Calculated properties

Calculations on the (110) facet of tetragonal intermetallic MnFe2PtNi2 (P4mm) (t_film = 7.4 Å) with r²SCAN (remark: not the ground state) yield a density of states within about 0.2 eV of the Fermi level of 0.737 states/eV per atom, a spin polarisation near the Fermi level of -45.33 % and a largest spin moment on one atom of 4.190 μB.

With optB88-vdW, we obtain for the (10-10) facet of hexagonal intermetallic Y2Pt3Cu (P63/mmc) (t_film = 14.1 Å) a density of states within about 0.2 eV of the Fermi level of 0.560 states/eV per atom.

Calculations on tetragonal intermetallic Fe2Al3 (I4/mmm) with GGA-PBEsol yield a density of states within about 0.2 eV of the Fermi level of 0.907 states/eV per atom, a spin polarisation near the Fermi level of -21.47 %, a shear modulus (Hill average) of 105.6 GPa, a Young's modulus (Hill average) of 261.2 GPa, an elastic constant C11 of 277.4 GPa and an elastic constant C12 of 132.3 GPa.

Calculations on rhombohedral intermetallic Co3PtCu3 (R3m) with AM05 yield a density of states within about 0.2 eV of the Fermi level of 1.032 states/eV per atom, a spin polarisation near the Fermi level of -68.02 % and a largest spin moment on one atom of 1.716 μB.